First-principles data

According to MACE-MPA-0 (machine-learned potential), the (110) surface of NaCuC2 (space group P4/mmm) (13.1 Å film) has a γ_surf of 0.37 J/m².
At the r2SCAN level, Ti on the Cu site in chalcopyrite copper gallium diselenide (1-in-8 replacement) shows an a-axis lattice constant of 5.656 Å, a c of 11.22 Å, an average distance from the dopant site to its 4 nearest neighbors of 2.540 Å and a per-atom volume change ΔV/V0 of 2.829 %.
At the r2SCAN+rVV10 level, a two-dimensional crystal of MnCoSe₂ (manganese cobalt selenide) (space group P4̄m2) (3-layer stack) shows a density of electronic states g(E) within roughly 0.2 eV on either side of the Fermi level of 0.668 states/eV per atom, a DOS spin polarization near EF of 16.15 % and a maximum local spin moment of 3.735 Bohr magnetons.
At the optPBE-vdW level, the (1 0 0) surface plane of Co₂Cu₅ intermetallic (space group C2/m) (thickness t = 8.2 Å) (remark: doubtful: it includes the strain energy of another functional's geometry) shows a γ_surf of 1.80 J/m².
According to r2SCAN+rVV10, a neutral F vacancy in VF3 (space group Pm-3m) (32-atom cell) has a density of electronic states g(E) within roughly 0.4 eV on either side of the Fermi level of 0.338 states/eV per atom, a DOS spin polarization near EF of 100 %, a total magnetization of the cell of 17 Bohr magnetons and a maximum local spin moment of 1.782 Bohr magnetons.
At the HSE06+D3(BJ) level, a two-dimensional crystal of TaSn₃S₄Se₄ (space group Pm) (2-layer stack) shows a computed electronic band gap of 0.00 eV.
According to LDA, Se on the As site in silver(I) arsenate (Ag₃AsO₄) (space group P4̄3n) (1-in-4 replacement) has a density of electronic states g(E) within roughly 0.4 eV on either side of the Fermi level of 0.051 states/eV per atom.
According to r2SCAN, Pb on the Si site in Ti₅Si₂Bi (space group Fmmm) (1-in-8 replacement) has a substitution energy of 2.58 eV.
At the PET-OMat-S (machine-learned potential) level, VCu₃O₆ (vanadium copper oxide) (space group Cmc2₁) shows an average volume per atom of 13.3 A^3/atom.
At the HISS level, a two-dimensional crystal of WSTe shows an electron affinity of 3.58 eV.
According to r2SCAN+rVV10, C on the B site in FeNiB (iron nickel boride) (space group Pnma) (1-in-8 replacement) has a density of electronic states g(E) within roughly 0.4 eV on either side of the Fermi level of 0.419 states/eV per atom, a DOS spin polarization near EF of -50.17 %, a total magnetization of the cell of 21.98 Bohr magnetons and a maximum local spin moment of 2.699 Bohr magnetons.
At the PBEsol level, Nb6FeSn2 (space group P31m) shows a density of electronic states g(E) within roughly 0.4 eV on either side of the Fermi level of 0.796 states/eV per atom.
According to LDA, a neutral Zr interstitial in Zr8C4O (space group P-4m2) (26-atom cell, from the pure elements) (remark: doubtful: it includes the strain energy of another functional's geometry) has a formation enthalpy of 3.83 eV.
At the PBEsol level, Ba2LaFeO6 (space group Fm-3m) (remark: not the ground state) shows a bulk modulus of 138 GPa.
According to TASK, Gd on the vanadium site in monazite-type lanthanum vanadate (1-in-4 replacement) has a total magnetization of the cell of 5 Bohr magnetons and a maximum local spin moment of 6.628 Bohr magnetons.
According to PET-OMAD-S+D3(BJ) (machine-learned potential), KBiSSe (space group R3m) (remark: without LO-TO splitting) has a top zone-centre optical mode of 235 1/cm.
According to PBEsol+SOC, Li2IrBr6 (space group P-31m) has a density of electronic states g(E) within roughly 0.4 eV on either side of the Fermi level of 0.445 states/eV per atom and a maximum local spin moment of 0.021 Bohr magnetons.
According to AM05, Mn on the Cr site in Ta₂CrFe₃ intermetallic (space group R3̄m) (1-in-4 replacement) has a density of electronic states g(E) within roughly 0.4 eV on either side of the Fermi level of 1.342 states/eV per atom, a DOS spin polarization near EF of -7.17 %, a total magnetization of the cell of 3.159 Bohr magnetons and a maximum local spin moment of 0.366 Bohr magnetons.
At the r2SCAN level, Sr₂AlGeP (space group P2₁/m) shows an average electron effective mass of 0.42 m0.
According to optB86b-vdW, a neutral Ni-on-Pt antisite in Fe₃PtNi₄ intermetallic (space group I4/mmm) (relative to the pure elements, supercell of 32 atoms) (remark: doubtful: it includes the strain energy of another functional's geometry) has a formation enthalpy of 0.40 eV.
At the r2SCAN level, MgFeRhPt intermetallic (space group F4̄3m) shows a density of electronic states g(E) within roughly 0.4 eV on either side of the Fermi level of 0.668 states/eV per atom, a DOS spin polarization near EF of -62.26 % and a maximum local spin moment of 3.524 Bohr magnetons.
At the HSE06 level, P on the Te site (4-fold site) in Rh₃Te₈ (rhodium telluride) (space group R3̄) (1-in-24 replacement) shows a density of electronic states g(E) within roughly 0.4 eV on either side of the Fermi level of 0.226 states/eV per atom.
At the r2SCAN+SOC level, Na on the Ti site in C15 TiCo₂ (space group Fd3̄m) (1-in-8 replacement) shows a substitution energy of 3.00 eV.
According to r2SCAN, InMnF3 (space group P-1) (remark: not the ground state) has a computed largest energy gap near the Fermi level of 2.004 eV and a computed occupied-unoccupied gap of 2.004 eV.
According to r2SCAN, Pd₅PtGe₃ (palladium platinum germanide) (space group Amm2) has an E_f of -0.52 eV atom⁻¹.
At the r2SCAN level, Co5NiCu10 (space group Amm2) shows a volumetric mass density of 9.049 g/cc, a mean nearest-neighbour distance of 2.435 Å, an a-axis lattice constant of 4.935 Å, a b lattice parameter of 7.467 Å, a c of 9.848 Å and a mean bond length at the Ni site for 12-fold coordination of 2.522 Å.
At the MACE-MPA-0 (machine-learned potential) level, MgPb₃S₃Se (space group Cm) shows an average volume per atom of 25.8 A^3/atom.
At the LDA level, IrIn₂O₆ (iridium indium oxide) (space group Pnnm) (remark: doubtful: it includes the strain energy of another functional's geometry) shows an E_f of -1.42 eV atom⁻¹.
According to r2SCAN, Hf on the Nb site (6-fold site) in LuAlNb₂O₈ (lutetium aluminum niobium oxide) (space group P1) (1-in-6 replacement) (remark: doubtful: two programs disagree under PBEsol) has a substitution energy of 0.43 eV.
According to HSEsol, a neutral Ca-on-Sn antisite in Ca₃Ni₄Sn₄ intermetallic (space group I4̄3m) (calculated in a cell of 33 atoms) has a density of electronic states g(E) within roughly 0.4 eV on either side of the Fermi level of 0.461 states/eV per atom.
According to WC, a (101̄0)-oriented slab of Ti₂NiAl₃ intermetallic (approximately 9 Å thick, indexed in the ordered unit cell, with Cu on the outermost Al sites) has a density of electronic states g(E) within roughly 0.2 eV on either side of the Fermi level of 0.914 states/eV per atom, a DOS spin polarization near EF of -11.91 % and a maximum local spin moment of 0.628 Bohr magnetons.
According to HSE06, a (101̄0)-oriented slab of triiron aluminide (Fe₃Al) (~9 Å slab cut parallel to {10-10} of the hexagonal parent structure, with Ru occupying the outermost Fe sites) has a density of electronic states g(E) within roughly 0.2 eV on either side of the Fermi level of 0.315 states/eV per atom, a DOS spin polarization near EF of -18.82 % and a maximum local spin moment of 3.009 Bohr magnetons.